First-principles data

With harmonic transition-state theory on r²SCAN+rVV10//rev-vdW-DF2, we obtain for the decomposition of surface-bound CH$_3$OH to surface-bound CH$_2$OH and H on Mo(110) with 3.6 coadsorbed PF$_3$ per nm² (lateral cell area: 1.12 nm²) (remark: the same calculation in rev-vdW-DF2 missed its lab check on clean surfaces' barriers; any barrier to entering the layer is left out) a log10 of the reaction probability per collision from the gas (300 °C, if the layer doesn't block it) of -0.2.